| crystal | space group | case | method | remark | result |
|---|---|---|---|---|---|
| hydroxylated α-Al2O3(0001), with 15.3 bridging OH per nm² | - | band of the bend of OH bonded to two Al (the 2nd highest in wavenumber of 3 such; 2 modes per cell) at the reacting site before the step O-H* + MoCl5 → O-MoCl4* + HCl, 1.4 nm² cell | rev-vdW-DF2 | such values missed their lab check in r2SCAN+rVV10; less sure, as it couples to atoms that were held | intensity-weighted centroid of the harmonic frequencies 787 cm⁻¹ |
| α-quartz SiO2 | - | O–Hf complex (O_{i}–Hf_{Si}), charge -1, C1 symmetry, atom: the defect's O, with 1 Si, 1 Hf and 1 O as neighbours | r2SCAN | - | Einstein frequency along the stiffest axis (all other atoms fixed) 563 cm⁻¹; ν̃_E (intermediate-stiffness axis, all other atoms fixed) 519 cm⁻¹; Einstein wavenumber along the softest principal axis (all other atoms fixed) 301 cm⁻¹ |
| glassy Nb2O5 | - | reaction Nb-O + H2O → Nb-OH + H-O of one molecule with one Nb-O bond, mean over 3 typical bonds | rev-vdW-DF2 on r2SCAN+rVV10 geometries | barely checked against measurements; a learned potential made the glass; probably about 0.2 eV too low, to judge by coupled cluster on molecules; the search is unsure in glasses with a metal; at some sites the attacked bond doesn't fully break | transition-state energy relative to the gas-phase molecule and pristine glass 0.61 eV |
| monoclinic InGaZnO4 | No. 10 | In vacancy (V_{In}), Ga and Zn ordered in rows, charge -1, spin 1, on the In site with 6 O at a mean 2.19 Å, about C2h symmetry, nucleus: Ga with 5 O at 1.86 to 2.21 Å, 3.97 Å from the atom with the most spin, mean of 4 alike | HSE06 | this charge is never the stable one | C_Q(⁶⁹Ga) -9.82 MHz; asymmetry parameter of the electric-field-gradient (EFG) tensor 0.36; Voronoi spin population of the atom 0.000 electrons |
| dissociation step H2(a) → 2 H(a) over Ru(0001) with an acac surface density of 2.5 nm⁻² | - | 1.59 nm² cell, acac: acetylacetonate | optB88-vdW//rev-vdW-DF2 | the same calculation in rev-vdW-DF2 missed its lab check on clean surfaces' barriers | activation energy from the adsorbed reactant 0.03 eV; E_a,rev (from separately adsorbed products) 0.73 eV; transition-state energy relative to the gas-phase reactant -0.43 eV |
| elementary step Mo(NH3)F3* → MoF3* + NH3* on the Mo/N termination of β-Mo2N(001) | - | - | harmonic transition-state theory on RPBE//rev-vdW-DF2 | the program warned about an electronic state | lg(k_rev/s⁻¹) at 300 °C, site-normalised, unit coverages 3.4 |
| gas-phase dissociation WCl5(PMe3) → WCl5 + PMe3 | - | - | r2SCAN-D4//ωB97X-D3(BJ) | not checked against measurements | BDE at 0 K 1.52 eV |
| the gas-phase dissociative electron attachment e⁻ + CFClBr → CFBr + Cl⁻ | - | - | B2GP-PLYP-D3(BJ)//ωB97X-D3(BJ) | not checked against measurements | thermodynamic threshold energy at 0 K -0.90 eV |